Q: What does PBE0-D3(BJ)/SMD//B3LYP-D4 give for the aqueous cleavage of the Sn-O bond of Sn(OH)3-OSi(OH)3 (a cluster model of a silicate of Sn) by acid hydrolysis with H3O⁺ (3 further explicit waters, etchant at 1 mol/L, hydrolysis) (remark: this method missed its lab check; the metal has fewer neighbors than in many solids, so may react far more easily than its film; the metal may hold too few waters; ωB97M-V's barriers on metals are below measured ones; forms with a further bridge, which can be much lower, were left out)?
A: The largest free energy barrier at 25 °C measured from the reactants or any preceding minimum is 39.6 kJ mol⁻¹ and the lg(k/s⁻¹) per bond from Eyring theory at 25 °C and c(etchant) = 1 mol/L is 5.8.

Q: What does r2SCAN+rVV10//rev-vdW-DF2 give for the reaction 4 CoAl(s) + Co(iPr-dad)2(g) → 4 AlN(s) + 5 Co(s) + 8 C(s) + 8 CH4(g) (iPr-dad: 1,4-diisopropyl-1,4-diazabutadiene) (remark: this method missed its lab check, putting depositions too far uphill)?
A: The electronic energy of reaction is -13.73 eV, the Gibbs reaction energy at 200 °C, all gases at 1 bar each is -18.50 eV, the Gibbs reaction energy at 300 °C, all gases at 1 bar each is -19.35 eV and the Gibbs reaction energy at 400 °C, all gases at 1 bar each is -20.18 eV.

Q: What does RPBE//rev-vdW-DF2 give for CH3CH(CH2)CH3 ligand loss from Al(CH3CH(CH2)CH3)F2* to give AlF2* and CH3CH(CH2)CH3* on aluminum-terminated γ-TiAl(110)?
A: The activation barrier relative to the adsorbed reactant is 0.58 eV and the E_TS − E(gas-phase reactant) is -0.58 eV.

Task: estimate the rev-vdW-DF2//r2SCAN+rVV10 result for the reaction [C5H13O2Si]* + Mo(cht)(CO)3 → [C5H13O2Si]Mo(cht)(CO)2* + CO (Mo(cht)(CO)3 = tricarbonyl(cycloheptatriene)molybdenum) at a full inhibitor layer of trimethoxy(propyl)silane (bound by Si(nPr)(OMe)3 + H* → SiC5H13O2* + CH4O; 2.8 per nm²), less one molecule per cell, on amorphous SiO2 with 4.1 OH per nm² (1.45 nm² cell) (remark: not checked against measurements; from a constrained structure, not a true saddle; one patch of a glass that a learned potential made; the constraint may raise the top; the slab has a lower form).
Answer: transition-state energy referenced to the reactants at infinite separation 1.31 eV and activation barrier relative to the adsorbed state 2.18 eV